Calculated properties

| crystal | space group | system | functional | remark | ν_res, lowest resonant scattering frequency of phonons, sharp or broad, from phase shifts [THz] |
|---|---|---|---|---|---|
| corundum-type Ga2O3 | - | magnesium incorporated on the gallium sublattice, in the q = -1 charge state | PBEsol (partly with r²SCAN force constants) + T-matrix | not checked against measurements; the defect's scattering is probably a little low; a charged defect's resonance can depend on the cell's size | 4.7 |
| wurtzite AlN | - | tantalum incorporated on the aluminum sublattice, charge state 0, 2 unpaired spins | r²SCAN + T-matrix | not checked against measurements; leaves out scattering by the defect's spin or reorientation | 2.7 |
| zincblende GaAs | - | copper at an interstitial site, in the q = +1 charge state | r²SCAN + T-matrix | not checked against measurements; the defect's scattering is probably a little low; a charged defect's resonance can depend on the cell's size; rough, as an atom is too loosely held to be harmonic | 1.0 |
| zincblende BP | #216 | ruthenium incorporated on the boron sublattice, in the q = +1 charge state | HSE06 (partly with r²SCAN force constants) + T-matrix | not checked against measurements; from a small supercell, whose images affect the defect strongly | 3.9 |
| zincblende Ge0.5Si0.5 | #216 | iron incorporated on the germanium sublattice, modeled as ordered, net defect charge -1 e, total spin 1/2 | r²SCAN + T-matrix | not checked against measurements; leaves out scattering by the defect's spin or reorientation; rough, as its electronic state depends on the k-points; the real, disordered material conducts heat much less well | 1.3 |
| bromellite (BeO) | - | silicon incorporated on the beryllium sublattice, neutral charge state | PBEsol (partly with r²SCAN force constants) + T-matrix | not checked against measurements; rough, as a distortion around the defect is nearly unstable | 2.7 |
| m-HfO2 | - | arsenic incorporated on the hafnium sublattice, in the q = -1 charge state | r²SCAN + T-matrix | not checked against measurements; the defect's scattering is probably a little low; a charged defect's resonance can depend on the cell's size; the host's anharmonic force constants fit less well than usual | 8.0 |
| alpha-Al2O3 | R-3c | vacancy on Al's site, charge -3 | PBEsol (partly with r²SCAN force constants) + T-matrix | not checked against measurements; the defect's scattering is probably a little low; a charged defect's resonance can depend on the cell's size; the change in the bonds probably reaches beyond the atoms calculated; a lower structure may have been missed; this charge state may not be the stable one | 7.2 |
| 3C-SiC | - | chromium at an interstitial site, defect charge +1, spin magnetic moment 5 μB | HSE06 (partly with r²SCAN force constants) + T-matrix | not checked against measurements; the defect's scattering is probably a little low; a charged defect's resonance can depend on the cell's size; leaves out scattering by the defect's spin or reorientation | 6.9 |
| bixbyite In2O3 | #206 | iron at an interstitial site, defect charge +3, spin magnetic moment 5 μB | PBEsol (partly with r²SCAN force constants) + T-matrix | not checked against measurements; the defect's scattering is probably a little low; a charged defect's resonance can depend on the cell's size; leaves out scattering by the defect's spin or reorientation; rough, as an atom is too loosely held to be harmonic | 0.97 |
| diamond-cubic Ge | #227 | substitutional iridium impurity, charge-neutral, 1 unpaired spin | HSE06 (partly with r²SCAN force constants) + T-matrix | not checked against measurements; leaves out scattering by the defect's spin or reorientation; from a small supercell, whose images affect the defect strongly | 1.5 |
| zincblende AlP | #216 | tantalum incorporated on the aluminum sublattice, charge state 0, 2 unpaired spins | r²SCAN + T-matrix | not checked against measurements; leaves out scattering by the defect's spin or reorientation | 2.2 |